| Crystal | Symmetry | Theory | Formation energy [eV/atom] |
|---|---|---|---|
| NaCu2Si2 | I4/mmm | r2SCAN | 0.0 |
| KLi$_2$As | Pmmn, no. 59 | r2SCAN+rVV10 | -0.7 |
| K$_2$PbO$_2$ | P-1, no. 2 | r2SCAN | -1.4 |
| FeOsP8 | C2 | r2SCAN | -0.4 |
| NaAlF$_4$ | P2$_1$/c, no. 14 | r2SCAN | -3.6 |
| Ba3SrPtHg3 intermetallic | R-3m, No. 166 | r2SCAN+rVV10 | -0.6 |
| Na$_6$O$_2$(O$_2$) | Immm, no. 71 | r2SCAN+rVV10 | -1.3 |
| TlC$_4$N$_3$ | P-1, no. 2 | r2SCAN | 0.4 |